| crystal | space group | system | method | remark | result |
|---|---|---|---|---|---|
| bare Cu(100) | - | surface Cu atom (bonded to 8 Cu, and to C and Mo of the adsorbate; 0.1 Å above the adsorbate-free surface's top heavy atom; one of 4 alike) beside reacted Mo(CO)6 (split into C5MoO5 (on Cu) and CO (on Cu)), coverage 0.99 per nm² | RPBE ΔSCF on r²SCAN+rVV10 geometries | its lab check passed, but had no case like this; other products may be lower | core-level Cu 2p3/2 binding energy (from the Fermi level, calibrated to one measured line) 932.78 eV; core-level Cu 2p3/2 binding-energy shift (relative to the substrate's own line) -0.03 eV |
| AlOs | Pm-3m, no. 221 | vacancy-assisted Sc migration, occupying the Al lattice site, associated with a missing Al atom | r2SCAN | in the lowest pair an atom of Os has filled the Al vacancy and left its own site empty | Bader charge of Sc (in the lowest state) 1.54 e; magnetic moment of Sc (in the lowest state) 0 μB; relaxation volume (in the lowest state) 4.8 Å³; shortest Sc-Os distance (in the lowest state) 2.67 Å; shortest Sc-Al distance (in the lowest state) 2.92 Å |
| a-In–Ga–Zn–O with cation ratio In:Ga:Zn = 2:1:3 | - | In atom (bonded to 5 O at 2.05 to 2.18 Å), no defects, quench #7 | LAK on r²SCAN geometries | such values missed their lab check, which had only other elements; a learned potential made the glass | quadrupole coupling C_Q of ¹¹⁵In 157 MHz |
| an extra Ir atom in amorphous HfSiO4 | - | mean over cells' lowest sites | DD-PBE0 on r²SCAN geometries | not checked against measurements; a learned potential made the glass | transition level above valence band (+1/-1) 4.51 eV |
| monoclinic ZrO₂ | P2₁/c, no. 14 | C-for-O substitution paired with a Ti-for-Zr substitution (C_O–Ti_Zr), charge -1, spin 1/2, on the O site with 4 Zr at a mean 2.21 Å, about C1 symmetry, nucleus: Zr with 6 O at 2.04 to 2.30 Å and 1 C at 2.35 Å, 2.35 Å from the atom with the most spin | r²SCAN on HSE06 geometries | this charge is never the stable one | net spin on the atom (in its Voronoi cell) 0.082 electrons |
| LiTaO3 | R3c | cleavage on the (01-12) plane, LiNbO3-type structure | r2SCAN | this method missed its lab check; may depend on the slab's thickness; leaves out plastic flow and lattice trapping | Griffith mode-I fracture toughness 0.75 MPa m^0.5 |
| cubic diamond (C) | - | substitutional B paired with substitutional Ge (B_C–Ge_C), charge 0, spin 1/2, about C3v symmetry, nucleus: B with 3 C at 1.54 Å and 1 Ge at 1.86 Å, part of the defect and with the most spin | HSE06 | in a test radical the isotropic part was over 25% off the all-electron value | isotropic ¹¹B hyperfine coupling a 31.7 MHz; axial ¹¹B hyperfine coupling b (A∥ = a + 2b) 26.1 MHz |
| HCl* → Cl* + H* on NiSi(111) (Ni/Si-terminated) with 6.9 Cl/nm² preadsorbed | - | surface cell area 1.16 nm² | harmonic transition-state theory on r²SCAN+rVV10//rev-vdW-DF2 | the same calculation in rev-vdW-DF2 missed its lab check on clean surfaces' barriers; the layer rearranges into a higher form than its reference, and a lower one may exist | log10 of the backward rate constant in s⁻¹ (300 °C, per site at unit coverages) 3.5 |